HSE06 gives monoclinic Cs2BaSrBi2 (P2_1/m) a calculated Eg^dir of 1.46 eV.
r2SCAN+rVV10 predicts that orthorhombic Ba2Lu2S5 (Cmc2_1) has a first-step mass loss due to S release of 4.1 %.
r2SCAN predicts that tetragonal MnO2 (manganese(IV) oxide) (I4_1/amd) has a net magnetization of 0.00 μB/atom.
r2SCAN gives cubic Ti3CrC4 (Pm-3m) a largest atomic magnetic moment of 1.80 Bohr magnetons, a Js of 0.00 T, an unsigned degree of spin polarisation at EF of 0.0 % and a magnetic energy difference ΔE = E_other − EFM (lowest-energy other order) of -181.9 meV per magnetic atom.
RPBE against the same mixture gives orthorhombic Ba3SrCuO5 (Cmcm) (compare: mixture) a RPBE energy relative to the mixture of competing phases of 28 meV atom⁻¹.
PBE gives trigonal NiGa2S4 (nickel thiogallate) (P-3m1) a net magnetization of 0.00 μB/atom.
r2SCAN+rVV10 gives Bi2InGaO6 (Pm) a volume of 14.3 Å³ per atom.
r2SCAN gives tetragonal Ti5MoSb2 (P-4m2) an incompressibility of 140 GPa.